DFT results

[a learned potential, Reuss's bound at 300 K, on a structure that the potential relaxed and DFT didn't] hexagonal Bi3CdZr5 [P6_3/mcm]: MLFF Reuss bound on the bulk modulus at T = 300 K = 105.8 GPa
[r2SCAN meta-GGA] MgGa2Te4 [I-42m]: optical permittivity ε_opt = 8.05